| crystal | symmetry | theory | N(E_F) [per eV per atom] |
|---|---|---|---|
| As2 Au1 Ba4 Bi2 | C2/m, no. 12 | r2SCAN+rVV10 | 0.090 |
| Ag4 Ca1 La3 | P4/mmm, no. 123 | r²SCAN | 0.80 |